bond scission of adsorbed SiCl3 that gives SiCl2* and Cl* on molybdenum (110) | optB88-vdW//rev-vdW-DF2 (remark: not checked against measurements) | surface reaction energy ΔE, each adsorbate in its own cell -0.87 eV
surface decomposition of Al(CH3)3F* to Al(CH3)3* + F* on the Al termination of Al3Ti(110) | optB88-vdW//rev-vdW-DF2 (remark: this method puts whole depositions too far uphill) | surface reaction energy ΔE, each adsorbate in its own cell 0.23 eV
the reaction Mo(OH)Cl4* → MoCl4* + OH* on Si-terminated Mo3Si(110) | optB88-vdW//rev-vdW-DF2 (remark: this method puts whole depositions too far uphill) | surface reaction energy ΔE, each adsorbate in its own cell -0.19 eV
(0001) surface of β-Si3N4 with 6.0 NH2 nm⁻² and 6.0 NH nm⁻², etch step (*N)2(*NH)Si(NH2) + HBr(g) → (*N)2(*NH)SiBr + NH3(g) (HBr replacing NH2), 1.50 nm² cell | ωB97M-V//r²SCAN+rVV10 (remark: not checked against measurements) | energy of the separated products relative to the separated reactants -0.43 eV | ΔE_rxn (separated reactants → adsorbed products, before desorption) -0.70 eV | E_des of the gaseous product 0.27 eV
the reaction CH3N(CH)CH3* → CH3N(C)CH3* + H* on Al/Ni-terminated NiAl(110) | rev-vdW-DF2 (remark: not checked against measurements) | surface reaction energy ΔE, each adsorbate in its own cell -0.01 eV
clean TiN(100), reaction MoCl5 → MoCl4* + Cl* at a full inhibitor layer of pyrrole (bound by pyrrole → C4H4N* + ½ H2; 3.9 per nm²), less one molecule per cell,, 1.78 nm² cell | rev-vdW-DF2//r²SCAN+rVV10 (remark: not checked against measurements; the inhibitors move aside, over an unknown barrier) | reaction energy from the separated reactants to the adsorbed products -2.73 eV
bare Ru(0001) slab, reaction [C5H9O2]* + Hf(NMe2)4 → NMe2* + [C5H9O2]Hf(NMe2)3* (Hf(NMe2)4 = tetrakis(dimethylamido)hafnium) at a full inhibitor layer of pivalic acid (bound by tBuCOOH → C5H9O2* + ½ H2; 3.8 per nm²), less one molecule per cell,, 1.57 nm² cell | r²SCAN+rVV10 (remark: not checked against measurements; a chelated product may be lower; a product has no bond to the surface, and might desorb) | reaction energy from the separated reactants to the adsorbed products -0.77 eV
dissociation of adsorbed CH2NH into CH2N* and H* on Si-terminated C54 TiSi2(111) | r²SCAN+rVV10//rev-vdW-DF2 (remark: not checked against measurements) | surface reaction energy ΔE, each adsorbate in its own cell 0.40 eV
bare Cu(111) slab, reaction HfCpCl3 → HfCl3* + C5H5* (HfCpCl3 = trichloro(cyclopentadienyl)hafnium) at a full inhibitor layer of aniline (bound by aniline → C6H6N* + ½ H2; 5.4 per nm²), less one molecule per cell,, 1.48 nm² cell | r²SCAN+rVV10 (remark: not checked against measurements) | reaction energy from the separated reactants to the adsorbed products 1.47 eV
W(110) with a (2×1) overlayer of 0.5 ML O in threefold hollow sites, reaction HfCp(NMe2)3 → Hf(C5H5)(NMe2)2* + NMe2* (HfCp(NMe2)3 = (cyclopentadienyl)tris(dimethylamido)hafnium), 1.13 nm² cell | RPBE//r²SCAN+rVV10 (remark: not checked against measurements) | reaction energy from the separated reactants to the adsorbed products 1.64 eV
clean Si(001)-2×1, strained by +1.5% in its plane, reaction C (adatom) + Si (top layer) → C (top layer) + Si (adatom) (an adatom's exchange into the top layer), 2.44 nm² cell | r²SCAN+rVV10 (remark: not checked against measurements; a bare dimer is flat rather than buckled in some state; on this stretched face a flat dimer may be lower) | E_rxn -0.42 eV
the reaction cyclo[C(CH3)(NCH3)N(CH3)Si]* → SiN(C(CH3)(NCH3))(CH3)* on Ir(111) | optB88-vdW//rev-vdW-DF2 (remark: not checked against measurements) | surface reaction energy ΔE, each adsorbate in its own cell -0.28 eV